formula & space group & case & functional & remark & result \\
\hline
Sb2SSeI2 & Pm & sheet, 1 layer & r2SCAN+D3(BJ) & doubtful & ionization potential 5.91 eV \\
Co₈Ge & I4/mmm, tetragonal & neutral H at an interstitial site, 27-atom simulation cell, Co-rich chemical potentials & r2SCAN meta-GGA & - & formation energy 0.41 eV \\
hexagonal tungsten disilicide & - & Pd-on-Si substitution, sublattice concentration 1/18 & r2SCAN+D3(BJ)-ATM & - & substitution energy 0.47 eV \\
ZnAgZr₄ & P4/mmm, tetragonal & neutral Zr vacancy defect (13-fold site), 24-site supercell, all Δμ = 0 relative to the elemental phases & r2SCAN+D3(BJ)-ATM+SOC & doubtful: it includes the strain energy of another functional's geometry & formation energy 2.74 eV \\